DFT results

[DFT-LDA] monoclinic W₄S₆TeSe [Pm, No. 6] (remark: doubtful: it includes the strain energy of another functional's geometry): formation enthalpy = -0.84 eV atom⁻¹
[r²SCAN+SOC] tetragonal Au₂InAlTe₄ [I4̄2m, No. 121]: formation enthalpy = -0.30 eV atom⁻¹
[PET-OMat-S (machine-learned potential)] Zr7NbNi [Fmm2] (remark: doubtful: it relaxed to a cell whose proportions differ from the given one's by over 8%): formation enthalpy = 0.04 eV atom⁻¹
[DFT (PBEsol)] monoclinic Al₅PSbAs₃ [Cm, No. 8]: formation enthalpy = -0.38 eV atom⁻¹
[HSE06+D3(BJ)] MoReS2Te2 [Cm]: formation enthalpy = -0.48 eV atom⁻¹
[MACE-MPA-0 (machine-learned potential)] orthorhombic Mo₃WCr₂Pd₂N₂ [Fmmm, No. 69]: formation enthalpy = -0.16 eV atom⁻¹
[HSE06 hybrid DFT] tetragonal CaPtGeSi₂ [I4mm, No. 107] (remark: doubtful: it includes the strain energy of another functional's geometry): formation enthalpy = -0.65 eV atom⁻¹
[HSE06 hybrid DFT] Ga8Sn [I4/mmm] (remark: doubtful: it includes the strain energy of another functional's geometry): formation enthalpy = 0.09 eV atom⁻¹
[HSE06 hybrid DFT] Cu3Si [P63/mmc] (remark: doubtful: it includes the strain energy of another functional's geometry): formation enthalpy = -0.05 eV atom⁻¹; vs measured: Cu3Si (phase not stated): formation enthalpy -13.6 kJ/mol
[DFT (PBEsol)] monoclinic NiRhCo₈Pt [Cm, No. 8]: formation enthalpy = 0.01 eV atom⁻¹
[LAK] monoclinic Zr₂Nb₃TaGe₄ [Pm, No. 6] (remark: doubtful: it includes the strain energy of another functional's geometry): formation enthalpy = -0.58 eV atom⁻¹
[DFT (PBEsol)] tetragonal Hf₃Mn₂Ir [P4/mmm, No. 123]: formation enthalpy = -0.45 eV atom⁻¹